DFT results

Co3Cu5 (Im-3m); r2SCAN+rVV10 (remark: doubtful: it includes the strain energy of another functional's geometry); formation energy 0.24 eV per atom